{"formula": "orthorhombic Ag4In2SbSn", "sg": "Pmm2", "case": "neutral Sb on the Sn site (SbSn), 32-atom simulation cell, with respect to the elemental phases", "xc": "MACE-MPA-0 (machine-learned potential)", "defect formation energy [eV]": 0.13}